DFT results

Formula & Case & Method & Remark & Vertical level above valence band of 4H-SiC (charge +1 to 0) [eV] & Relaxation energy after the vertical transition (charge +1 to 0) [eV] & Vertical level above valence band of 4H-SiC (charge 0 to +1) [eV] & Relaxation energy after the vertical transition (charge 0 to +1) [eV] & Mass-weighted displacement ΔQ between the charge states (+1/0) [amu^½ Å] \\
\hline
carbon vacancy close to the interface between a SiO2 overlayer and 4H-SiC(1-100) & 2.1 Å into the 4H-SiC from interface 2, at a site bonded to 4 Si & HSE06 & one site in one model; the defect moves or rebonds away from this site; this method missed its lab check; includes rebonding & 2.93 & 0.71 & 0.78 & 1.43 & 12.5 \\